Simulation summary

Compound; Theory; Remark; Energy relative to the bulk wurtzite (P63mc) phase [meV per cation]
bulk rock salt (Fm-3m) ZnO; r2SCAN on r2SCAN+rVV10 geometries; not checked against measurements; 203.3